According to LDA, Sn3HgSeTe3 (Amm2, #38) (remark: doubtful: it includes the strain energy of another functional's geometry) has an energy of formation of -0.2 eV per atom.

According to PET-MAD-S 1.6 (machine-learned potential), cubic MgZrF6 has an energy of formation of -4.0 eV per atom.

At the rVV10 level, CdSn2Br6 (C2/m, #12) shows an energy of formation of -1.1 eV per atom.

According to PBEsol, CaLaRhCu (Amm2, #38) has an energy of formation of -0.4 eV per atom.

According to MACE-MPA-0 (machine-learned potential), TaRh2Al (Fm-3m, #225) has an energy of formation of -0.7 eV per atom.

At the PBEsol level, TiRh2Al3 (Pm, #6) shows an energy of formation of -0.6 eV per atom.

At the SevenNet-l3i5 (machine-learned potential) level, MgCeCo2P2 (P-3m1, #164) shows an energy of formation of -0.8 eV per atom.

According to LAK, BaNiSe3 (P6_3/mmc, #194) (remark: doubtful: it includes the strain energy of another functional's geometry) has an energy of formation of -0.9 eV per atom.

According to LAK, CsLiCdTe2 (I-4m2) has an energy of formation of -1.0 eV per atom.

According to PBEsol, BaPdO3 (P6_3/mmc, #194) has an energy of formation of -1.5 eV per atom.

At the HSE06 level, K4NiP2S8 (P-1, #2) shows an energy of formation of -1.0 eV per atom.

At the HSE06 level, SrMgCu2Ge2 (P-3m1) (remark: doubtful: it includes the strain energy of another functional's geometry) shows an energy of formation of -0.3 eV per atom.

At the SCAN level, Ga3BN3P (P3m1, #156) (remark: doubtful: it includes the strain energy of another functional's geometry) shows an energy of formation of -0.6 eV per atom.

According to LDA, Al3P2Sb (I-4m2, #119) has an energy of formation of -0.4 eV per atom.

At the HSE06 level, CdLa2 (Cmcm, #63) shows an energy of formation of -0.3 eV per atom.

At the PBEsol level, TaNbRu (I4mm) shows an energy of formation of -0.2 eV per atom.

According to HSE06, Zn5Si (P-62m, #189) (remark: doubtful: it includes the strain energy of another functional's geometry) has an energy of formation of 0.2 eV per atom.

According to MS0, NbZr2TiN2 (Amm2, #38) (remark: doubtful: it includes the strain energy of another functional's geometry) has an energy of formation of -1.2 eV per atom.

According to PET-MAD-S 1.6 (machine-learned potential), RbNaSn2Cl6 (R3, #146) has an energy of formation of -1.6 eV per atom.

According to optB86b-vdW, In4BSb5 (R3m) (remark: doubtful: it includes the strain energy of another functional's geometry) has an energy of formation of 0.2 eV per atom.

According to MACE-MPA-0 (machine-learned potential), YHfAu2Ge2 (P-3m1) has an energy of formation of -0.6 eV per atom.

At the r2SCAN+SOC level, Ca2LaSe3 (Immm, #71) shows an energy of formation of -2.2 eV per atom.

According to WC, Ir4RhAl5 (P4/m, #83) (remark: doubtful: it includes the strain energy of another functional's geometry) has an energy of formation of -0.9 eV per atom.

At the PBEsol level, CsRb2I3 (P-3m1, #164) shows an energy of formation of -1.7 eV per atom.